DFT results

Crystal, Case, Theory, Remark, Result
interstitial O near the interface of amorphous HfO2 on amorphous InGa3Zn2O8, "0.3 Å into the amorphous InGa3Zn2O8 from interface 1, bonded to 1 O + 2 Zn at charge +1, bonded to 2 Hf + 2 Zn at charge -2", r2SCAN meta-GGA, one site in one model; the glass itself may hold the carrier; not converged with the cell's size; the same calculation in HSE06 missed its lab check, (+1/0) charge transition level above the a-InGa3Zn2O8 VBM 0.84 eV
substitutional Zn on an Al site near the amorphous Al2O3/amorphous InGa3Zn2O8 interface, "interface 2, depth 4.8 Å into a-Al2O3, 5 oxygen neighbors", r2SCAN meta-GGA, one site in one model; the same calculation in HSE06 missed its lab check, (0/-1) charge transition level above the a-InGa3Zn2O8 VBM 0.53 eV